First-principles data

Q: What does r2SCAN+rVV10 give for Tl2ThI2Br4 in C2/m?
A: The V/N is 38.0 A^3/atom.

Task: estimate the r2SCAN+rVV10 result for Fr3Cu3As2 in R-3m.
Answer: heat of formation -0.31 eV/atom

Task: estimate the r²SCAN result for PuNi3-type GdFe3 in R-3m.
Answer: width of the hyperbolic frequency range 0.00 eV and mean imaginary dielectric constant ε₂ due to interband transitions at wavelengths of 800 to 2500 nm 38

Task: estimate the r²SCAN result for SrNb2O4 in Pbcm.
Answer: electron m* (∥ b) 0.87 m_e, electron effective mass along the c axis 0.90 m_e and me* along a 1.3 m_e